bond-breaking step that turns adsorbed Hf(NH2)I3 into adsorbed Hf(NH2)I2 plus iodine adatom on Hf/N-terminated HfN(100)
functional: rev-vdW-DF2
transition-state Hf–I bond length for the bond being broken: 4.14 angstrom
magnitude of the TS imaginary frequency with the slab atoms held fixed: 24 1/cm
transition-state net Bader charge of the adsorbate: -0.98 e
ΔE_ZPE‡ for the forward reaction: -0.01 eV